Calculated properties

Q: What does WC give for Lu₂Sc₃GaN₆ in Pm, #6?
A: The theoretical bandgap energy is 0.2 eV.

Task: estimate the DFT-HSE06 result for Sr2OTe in P4/nmm.
Answer: theoretical bandgap energy 2.8 eV

Task: estimate the DFT-PBEsol result for SnCdSSe in Pmmn, #59 (in the SnGeSSe lattice).
Answer: theoretical bandgap energy 0.0 eV

Q: What does DFT-HSE06 give for CmS2 in P21/m (+1.6% uniaxial strain along [001])?
A: The theoretical bandgap energy is 0.0 eV.

Task: estimate the PBEsol+DMFT result for Mn₂GeBr₆ in P3̄1m, #162 (ordered, space group P3̄1m, 67% unlike pairs).
Answer: theoretical bandgap energy 3.6 eV

Q: What does r²SCAN+rVV10 give for Al₃B₃N₄Sb₂ in P3m1, #156?
A: The theoretical bandgap energy is 0.0 eV.

Task: estimate the evGW0@r²SCAN result for KPH in P1, #1 ([100] axis strained by +3%, remaining dimensions unchanged).
Answer: theoretical bandgap energy 4.1 eV

Q: What does DFT-HSE06 give for La₂Zn₁₇ in R3̄m, #166?
A: The theoretical bandgap energy is 0.0 eV.

Task: estimate the HSE06@PBE result for B4 magnesium selenide ([11̄00] axis strained by -2.25%, remaining dimensions unchanged).
Answer: theoretical bandgap energy 3.7 eV
Experiment gives unstrained MgSe (zincblende, F-43m) a band gap of 4.0 eV.

Task: estimate the GW (G₀W₀@PBEsol) result for C₂N₂S₃ in Pnma, #62 (pressurized to 8 GPa).
Answer: theoretical bandgap energy 3.6 eV

Q: What does HSE06+D3 give for PoBiBr in P3m1 (+2% uniaxial strain along [11-20])?
A: The theoretical bandgap energy is 1.2 eV.

Task: estimate the revTPSS result for MgHg₂Be₂S₅ in I4̄m2, #119 (in the MgHg₂Be₂Se₅ lattice).
Answer: theoretical bandgap energy 1.1 eV